Simulation summary

formula & symmetry & case & experiment & functional & remark & result \\
\hline
H5AsP2O10 & P-1 & - & - & rev-vdW-DF2 & doubtful & m$_h$* (harmonic average over directions) 6.972 m0 \\
BiSb$_3$Se$_2$Te$_4$ & Pm & - & - & PET-OMAD-S+D3(BJ) (machine-learned potential) & - & bulk modulus B 47 GPa \\
Ge5SSeTe3 & Cm & (010) surface, 6.2 Å film & - & LDA & - & E$_{vac}$ − E$_{CBM}$ 4.42 eV \\
wurtzite InN & P63mc & - & band gap 0.69 eV & HSE & - & computed min. direct gap 0.574 eV \\
rhombohedral molybdenum diboride & - & neutral Mo vacancy (V$_{\mathrm{Mo}}$), Mo-rich limit, 24-atom supercell & - & SevenNet-l3i5 (machine-learned potential) & - & formation enthalpy 3.35 eV \\
InAs & - & (110) film, about 9 Å thick, with Sb for the outermost As & - & GGA-PBEsol & - & E$_{vac}$ − E$_{VBM}$ 4.45 eV \\
GeSiN2O & Cm & (010) surface, 9.0 Å film & - & GGA-PBE & - & average nearest-neighbor distance ⟨d$_{NN}$⟩ 1.699 Å; z$_{max}$ − z$_{min}$ of the slab's atomic positions 8.611 Å; shortest interatomic distance 1.629 Å \\
Nb$_2$W$_2$Mo & I4/mmm & Hf-on-Nb substitution (Hf$_{\mathrm{Nb}}$), with 10% hafnium & - & LDA & - & density of states within about 0.4 eV of the Fermi energy 0.548 states/eV per atom \\